Simulation summary

Co3Pt5GeSi7 in Pm by LDA (remark: doubtful: it includes the strain energy of another functional's geometry) -> energy of formation -0.68 eV/atom
Pd₂TeS₃ in P2₁, monoclinic by GGA-PBE -> energy of formation -0.13 eV/atom
Si₃Ge₂C₃ in Cmm2, orthorhombic by GGA-PBE -> energy of formation 0.37 eV/atom
Sb₂Te₃ in R3̄m, rhombohedral, atomically thin sheet, 1 layer by r2SCAN+rVV10 (remark: doubtful: it includes the strain energy of another functional's geometry) -> energy of formation -0.07 eV/atom
TaNb₂P₃ (tantalum niobium phosphide) in Fdd2, orthorhombic by MACE-MPA-0 (machine-learned potential) -> energy of formation -0.94 eV/atom
TiSSe in P63mc, sheet, 1 layer by PET-OMat-S (machine-learned potential) (remark: doubtful: it includes the strain energy of another functional's geometry) -> energy of formation -1.21 eV/atom
PbZn₂Cd₂GeO₈ in Pmm2, orthorhombic by MACE-MPA-0+D3(BJ) (machine-learned potential) -> energy of formation -1.40 eV/atom
NbTaO₃Se in P31m, trigonal by MACE-MPA-0 (machine-learned potential) (remark: doubtful: it includes the strain energy of another functional's geometry) -> energy of formation -1.86 eV/atom
CoCuGe₂ (cobalt copper germanide) in Pmn2₁, orthorhombic by GGA-PBE -> energy of formation -0.05 eV/atom
α-Al2O3 in R-3c by PBE+rVV10L -> energy of formation -3.10 eV/atom; vs measured: formation enthalpy -1669.8 kJ/mol, or -3.4613 eV/atom (α, 298 K)
Ga2AlN3 in Imm2 by PET-OMat-S (machine-learned potential) -> energy of formation -0.83 eV/atom
AlScYLaO₆ in R3, rhombohedral by vdW-DF-C09 -> energy of formation -3.74 eV/atom
In₂Ga₃AlP₆ (indium gallium aluminum phosphide) in Cm, monoclinic by GGA-PBEsol -> energy of formation -0.34 eV/atom
Ag3In4 in Amm2 by LDA -> energy of formation -0.01 eV/atom
NaH₃SeO₅ in Cc, monoclinic by GGA-PBEsol -> energy of formation -1.12 eV/atom
Ta-Nb compound TaNb in Cmme, orthorhombic by GGA-PBE -> energy of formation 0.00 eV/atom